Computed values

the dissociation step *SiH$_3$N(CH$_3$)$_2$ → *N(CH$_3$)$_2$ + *SiH$_3$ on the (321) facet of Mo was studied in harmonic transition-state theory on rev-vdW-DF2 (remark: this method missed its lab check on barriers; it probably has a faster way to split), where its log10 k$_f$(200 °C) in s⁻¹ equals 11.4, its log10 k$_f$(300 °C) in s⁻¹ equals 11.7, its log10 k$_f$(400 °C) in s⁻¹ equals 11.9, its log10 of the reverse rate constant in s⁻¹ at 300 °C, per site at unit coverages equals 1.4 and its log10 of the reactive uptake coefficient per gas-surface collision at T = 300 °C equals 0.0.

Within HSE06, wurtzite AlN with Sc on 50% of the cation sites, with the dopants confined to every second basal plane (stress-free, Al24Sc24N48 cell, single domain) (remark: functionals disagree widely) is found to have a piezoelectric constant e$_{33}$ of 1.95 C/m².

Within PBE0-D3(BJ), the gas-phase reaction Y(EtCp)3 + H2O → Y(EtCp)2(OH) + EtCpH (remark: not checked against measurements) is found to have a reaction enthalpy change, ΔH$_{rxn}$ (298 K) of 18.0 kJ/mol and a reaction entropy change at 298 K, 1 bar of 55 J/(mol K).

Within HSE06, SH_Te defect in free-standing single-layer 2H-MoTe$_2$ (remark: the spin is unsure; may be a broken-symmetry spin state; such sites, shapes and spins missed their lab check) is found to have a total spin magnetization for charge state -1 of 2 μ_B and a total spin magnetization for charge state -2 of 3 μ_B.

A substitutional vanadium impurity at the In site in zinc blende InP [F$\bar{4}$3m] (chemical potentials referenced to the elemental phases) was studied in r2SCAN+rVV10 with HSE06 band edges (remark: not checked against measurements), where its formation energy (E$_F$ = E$_g$/2) equals 0.33 eV and its most stable charge state with the Fermi level at midgap equals 0.00 e.

Within PBEsol, randomly located hydrogen interstitial defects (H_i) in Ru [P6$_3$/mmc] (12.0 defects per 100 lattice sites) is found to have a N(E$_F$) of 0.75 states/(eV atom).

Within B2GP-PLYP-D3(BJ)//ωB97X-D3(BJ), the gas-phase dissociative electron attachment e⁻ + RhBr(CO)3 → Rh(CO)3⁻ + Br (remark: not checked against measurements) is found to have a thermochemical onset at 0 K of 0.48 eV.

La$_{Al}$ in α-Al$_2$O$_3$ (charge +2, spin 1, about C1 symmetry, nucleus: Al with 6 O at 1.84 to 1.98 Å, 1.88 Å from the atom with the most spin) was studied in r2SCAN on HSE06 geometries (remark: the sign means little, as η is near 1), where its e²qQ/h of ²⁷Al equals 1.43 MHz.

Within PBEsol + defect scattering theory, Ni$_{Mo}$ in AlMo$_3$ [Pm$\bar{3}$n] (remark: not checked against measurements) is found to have a dilute-limit defect resistivity per at.% of 57.8 μΩ cm per at.%.

P21/c ZrO$_2$ with 6.25% of the cations replaced by K, charge-balanced by O vacancies at 4.69% site concentration (stress-free, Zr$_{30}$K$_2$O$_{61}$ SQS supercell, one configuration) was studied in r2SCAN+rVV10, where its average AIM (Bader) charge of K equals 0.82 e, its average AIM (Bader) charge of Zr equals 2.67 e and its average AIM (Bader) charge of O equals -1.34 e.

Within optB88-vdW//rev-vdW-DF2, the elementary step SiH$_3$* + * → SiH$_2$* + H* on NiSi$_2$(111) with Si termination (remark: not checked against measurements) is found to have an energy of reaction with all species adsorbed separately of 0.12 eV.

Within RPBE on r2SCAN geometries, Li migration by the vacancy mechanism in NiAl [Pm-3m] (on Ni's site, paired with a vacancy of Ni) (remark: not checked against measurements) is found to have an impurity–vacancy binding energy (positive if attractive) of 0.05 eV.

The B_i–F_Cu defect pair in Cu [Fm$\bar{3}$m] (pair at 1.42 Å in a cell of 108 lattice sites, no bridging host atoms, 4 Cu in the first shell of B) was studied in PBEsol on rescaled r2SCAN geometries (remark: not checked against measurements; the lone B has another site of nearly the same energy; the interaction reaches far, so further shells and periodic images may matter), where its E$_b$ (positive if bound) equals 1.094 eV.

the reaction Ru(C$_2$H$_4$)(g) + e⁻ → Ru⁻(g) + C$_2$H$_4$(g) was studied in ωB97M-V//ωB97X-D3(BJ) (remark: not checked against measurements; an atom's spin-orbit lowering may be too small), where its thermochemical onset at 0 K equals 0.61 eV.

Within LAK on r2SCAN geometries, a Ga atom (bonded to 4 O; 2.53 Å from the defect) at interstitial H (charge -1; as a hydroxyl; nearest metals Ga at 2.4 Å, Ga at 2.5 Å, Zn at 2.5 Å, Zn at 3.2 Å and In at 3.4 Å) in low-density non-crystalline InGaZnO$_4$ (mass density 4.75 g/cm³) (remark: such values missed their lab check; a learned potential made the glass; metals trap two of the electrons, and in HSE06 such forms are almost never as stable as charge +1; includes a lasting rearrangement of the glass) is found to have a quadrupole interaction constant C_Q of the ⁷¹Ga nucleus of 13.2 MHz.

Within PBEsol, non-polar orthorhombic (Pbcn) HfO2 with uncompensated vacancies on 6.25% of the O sites (stress-free, Hf32O60 cell) (remark: not checked against measurements) is found to have a computed band gap (counting any defect levels) of 0.49 eV.

Within harmonic transition-state theory on r2SCAN+rVV10//rev-vdW-DF2, SiBr$_2$Cl$_2$* → SiBrCl$_2$* + Br* on the Si-terminated tetragonal WSi$_2$(112) surface (remark: the same calculation in rev-vdW-DF2 missed its lab check on barriers) is found to have a log10 k$_f$(200 °C) in s⁻¹ of 7.6, a log10 k$_f$(300 °C) in s⁻¹ of 8.5, a log10 k$_f$(400 °C) in s⁻¹ of 9.1, a log10 of the reverse rate constant in s⁻¹ at 300 °C, per site at unit coverages of -7.2 and a log10 of the reactive uptake coefficient per gas-surface collision at T = 300 °C of -4.5.

Within PBE0-D3(BJ), gaseous V(iBu)Cl3 is found to have a dipole moment of the molecule, μ of 3.93 D, an orbital energy of the HOMO of -7.46 eV, a computed HOMO-LUMO energy gap of 3.76 eV, a zero-point vibrational energy of 328.3 kJ/mol, a S° at T = 298 K of 456 J/(mol K) and an ω of the strongest IR band (harmonic) of 465 cm⁻¹.

Within PBEsol + Landauer transport, an interstitial H solute at the symmetric Σ5 (210) grain boundary with tilt axis [001] in CsCl-structure RuAl (0.84 at/nm² of solute) (remark: the same calculation in r2SCAN missed its lab check on pure metals' clean boundaries; may not be converged) is found to have an excess specific resistance relative to the clean boundary of 0.11 fΩ m², a resistance-area product of 1.81 fΩ m², a mean reflection coefficient for electrons of 70.7 % and a ballistic Landauer conductance per unit area of 0.3910 ×10¹⁵ S/m².

Within HSE06, oxygen vacancy with incorporated hydrogen near the interface between amorphous Al$_2$O$_3$ and the amorphous InGaZnO$_4$ beneath it (within non-crystalline Al$_2$O$_3$, 5.1 Å from interface no. 2) (remark: one site in one model; includes a wider rearrangement of the stack; a lower structure may be missing; the passivant doesn't stay bonded at the defect; its depth differs with its charge; not checked against measurements) is found to have a reaction energy of passivation with H$_2$ as the atomic reservoir, E$_F$ at midgap of amorphous InGaZnO$_4$ (negative if exothermic) of -1.63 eV.

the helium–barium neutral-atom pair in isolation (lowest state found, E(AB) − E(A) − E(B)) was studied in scalar-relativistic Hartree-Fock (remark: not checked against measurements), where its two-body interaction energy at 2.4 Å separation equals 0.589 eV, its two-body interaction energy at 2.6 Å separation equals 0.432 eV, its two-body interaction energy at 2.8 Å separation equals 0.335 eV, its two-body interaction energy at 3 Å separation equals 0.264 eV, its two-body interaction energy at 3.25 Å separation equals 0.195 eV and its two-body interaction energy at 3.5 Å separation equals 0.140 eV.

Within PBEsol on r2SCAN+rVV10 geometries, an Al_Hf + V_O complex at the (010)-plane 180° domain wall in Pca2₁ orthorhombic HfO$_2$ (tetragonal mode preserved across the wall, polar layers in registry, q = +1, defect pair at (0, 0, 0) and (0.25, -0.25, 0.25) in the nonpolar parent cell, 3-fold coordinated O site, one pair per 53 Å² of wall) (remark: not checked against measurements; the defect partly reverses its neighbours; the wall slides freely from some places; uncorrected for its images' field, which can attract the wall) is found to have a domain-wall binding energy of the defect (positive = bound) of 0.347 eV.

the reaction GeCl$_2$(NH$_2$)$_2$⁺(g) → GeCl(NH$_2$)$_2$(g) + Cl⁺(g) was studied in ωB97M-V//ωB97X-D3(BJ) (remark: not checked against measurements), where its fragmentation energy at 0 K equals 7.59 eV.

Within rev-vdW-DF2, N/Ti-terminated TiN(100) with adsorbed TiH(NH$_2$) is found to have a shortest interfacial Ti–N bond, adsorbate Ti to surface N of 1.86 Å, a shortest Ti-Ti bond length at the adsorbate/surface interface of 2.87 Å, a shortest interfacial H–Ti bond, adsorbate H to surface Ti of 1.96 Å, a shortest interfacial N–Ti bond, adsorbate N to surface Ti of 2.25 Å, a Ti–H bond distance in the adsorbate of 1.89 Å and a Ti–N bond distance in the adsorbate of 2.04 Å.

Within r2SCAN+rVV10, Ti substituting for Zn at the 180° domain wall on (21$\bar{3}$0) in wurtzite ZnO (an IDB* broken by a kink at every 2.5 cells, which steps forward by shifting these kinks along, carrying one defect of charge +2 on every 89 Å² of wall) (remark: not checked against measurements) is found to have a domain-wall motion barrier without the defect, for the same wall area of 0.491 eV.

Within r2SCAN+rVV10, a short-circuited W(110)/Hf$_{0.5}$Zr$_{0.5}$O$_2$(001)/W(110) capacitor with a polar Pca2_1 film (8 cation planes thick, ordered alloy, bcc W strained to fit the film, abrupt single-domain model, polarization counted from cubic fluorite, with 1/2 N added for each outermost cation at its top interface, polarized toward the top interface, planes counted from the interface that the polarization points away from) (remark: not checked against measurements) is found to have a N(E$_F$) in cation plane 1 of 0.10 per eV per cation, a N(E$_F$) in cation plane 2 of 0.0057 per eV per cation, a N(E$_F$) in cation plane 3 of 0.00029 per eV per cation, a N(E$_F$) in cation plane 4 of 2.3e-05 per eV per cation, a N(E$_F$) in cation plane 5 of 2.9e-05 per eV per cation and a N(E$_F$) in cation plane 6 of 0.00038 per eV per cation.

The reaction SiHCl3(g) → SiHCl2* + Cl* (dissociative adsorption) at the two atoms of one dimer (bare Si and bare Si) on Si(001)-(2×1) with spectator H adatoms and a single C atom in the closest equivalent top-layer site without a direct bond to the reaction site (2.36 nm² surface cell) was studied in r2SCAN+rVV10 (remark: not checked against measurements), where its reactant adsorption energy (negative if bound) equals -0.43 eV and its reaction energy relative to the separated reactants equals -2.45 eV.

L10 ZnPd was studied in LAK (remark: not checked against measurements), where its A$_{FS}$ (sum of spin-up and spin-down) equals 28.0 Å⁻², its average Fermi velocity equals 12.4 ×10⁵ m/s and its N(E$_F$) equals 0.204 states/(eV atom).

gaseous Si(OH)4 (name: tetrahydroxysilane) was studied in ωB97M-V without VV10//ωB97X-D3(BJ) (remark: not checked against measurements), where its static electronic polarizability (α$_{xx}$ + α$_{yy}$ + α$_{zz}$)/3 equals 5.89 Å3.

the reaction CH$_3$CCC(CH$_3$)O* → CH$_3$C(O)CCCH$_2$* + H* on Ru/Si-terminated CsCl-type RuSi(110) was studied in harmonic transition-state theory on optB88-vdW//rev-vdW-DF2 (remark: the same calculation in rev-vdW-DF2 missed its lab check on barriers), where its log10 k$_f$(200 °C) in s⁻¹ equals 4.2, its log10 k$_f$(300 °C) in s⁻¹ equals 5.7, its log10 k$_f$(400 °C) in s⁻¹ equals 6.8, its log10 of the reverse rate constant in s⁻¹ at 300 °C, per site at unit coverages equals 9.1 and its log10 of the reactive uptake coefficient per gas-surface collision at T = 300 °C equals 0.0.

An O atom (bonded to H and C, and to Al of the surface) of intact adsorbed iPrOH on bare AlN(10-10) (coverage 1.08 per nm²) was studied in r2SCAN on r2SCAN+rVV10 geometries (remark: at best metastable, as a reacted form is lower), where its ground-state q$_{Bader}$(O) equals -1.31 e, its final-state partial charge on O from Bader analysis, including the charge of the core hole equals -0.89 e and its adsorbate Bader electron gain in the core-hole state (overstates charge transfer) equals 0.17.

Within B3LYP-D4/C-PCM, the second intermediate in the aqueous cleavage of the W-O bond of WO2(OH)-OWO2OH (a cluster model of WO3) by Cl⁻ (3 further explicit waters, etchant at 1 mol/L, a path on which the metal first binds the new group; at this point: with the bond whole and a new group other than water on the metal) is found to have a W–O(leaving group) distance of 2.356 Å, a new W–Cl bond length of 2.441 Å and an entering group–reaction centre–leaving group bond angle of 79 deg.